DFT results

Formula & Space group & Case & Theory & Result \\
\hline
N$_2$ScTi & R$\bar{3}$m & (10$\bar{1}$4) slab, sites: 2 & the study of adsorption in the RPA (on RPBE's orbitals and structures) & energy of H on one atom less that at its best other site, in the RPA 0.20 eV \\
GaPt & P6$_3$/mmc & (10$\bar{1}$0) slab, sites: 2 & the study of adsorption in the RPA (on RPBE's orbitals and structures) & energy of H on one atom less that at its best other site, in the RPA 0.51 eV; energy of CO on one atom less that at its best other site, in the RPA 0.02 eV \\
Y2NiAg2 & I4/mmm & (001) surface, sites: 2 & the study of adsorption in the RPA (on RPBE's orbitals and structures) & energy of H on one atom less that at its best other site, in the RPA 0.35 eV \\
GaNiSi & F$\bar{4}$3m & (111) slab, sites: 2 & the study of adsorption in the RPA (on RPBE's orbitals and structures) & energy of H on one atom less that at its best other site, in the RPA -0.30 eV \\
Ni$_2$PtSi$_6$ & C2/c & (010) slab, sites: 2 & the study of adsorption in the RPA (on RPBE's orbitals and structures) & energy of H on one atom less that at its best other site, in the RPA 0.14 eV \\
Ga$_2$Ni$_3$Si$_4$ & Immm & (101) slab, sites: 2 & the study of adsorption in the RPA (on RPBE's orbitals and structures) & energy of H on one atom less that at its best other site, in the RPA 0.02 eV; energy of CO on one atom less that at its best other site, in the RPA -0.30 eV \\
MgNi & Cmcm & (010) slab, sites: 2 & the study of adsorption in the RPA (on RPBE's orbitals and structures) & energy of H on one atom less that at its best other site, in the RPA 0.05 eV; energy of CO on one atom less that at its best other site, in the RPA 0.18 eV \\
Li$_2$MgPd$_2$ & I4/mmm & (001) slab, sites: 2 & the study of adsorption in the RPA (on RPBE's orbitals and structures) & energy of H on one atom less that at its best other site, in the RPA -0.23 eV; energy of CO on one atom less that at its best other site, in the RPA 0.12 eV \\
RuPdAl2 & Pmma & (001) surface, sites: 2 & the study of adsorption in the RPA (on RPBE's orbitals and structures) & energy of H on one atom less that at its best other site, in the RPA 0.28 eV; energy of CO on one atom less that at its best other site, in the RPA -0.28 eV \\
ThCr2Si2-type Pd$_2$Sb$_2$Sr & - & (112) slab, sites: 2 & the study of adsorption in the RPA (on RPBE's orbitals and structures) & energy of H on one atom less that at its best other site, in the RPA 0.10 eV \\
Li2Pd2Zn & I4/mmm & (001) surface, sites: 2 & the study of adsorption in the RPA (on RPBE's orbitals and structures) & energy of H on one atom less that at its best other site, in the RPA -0.36 eV; energy of CO on one atom less that at its best other site, in the RPA 0.08 eV \\
NiIrGe2 & P21/m & (011) surface, sites: 2 & the study of adsorption in the RPA (on RPBE's orbitals and structures) & energy of H on one atom less that at its best other site, in the RPA -0.11 eV \\